DFT results

Within HSE06, a Mn$_{Ge}$ center in copper germanium selenide (space group Cm) (1 of 5 replaced) is found to have a density of states within about 0.4 eV of the Fermi energy of 0.196 states/eV per atom, a spin polarisation in the vicinity of the Fermi level of 33.23 %, a M$_{tot}$ per cell of 3.598 Bohr magnetons and a largest atomic spin magnetic moment of 4.191 Bohr magnetons.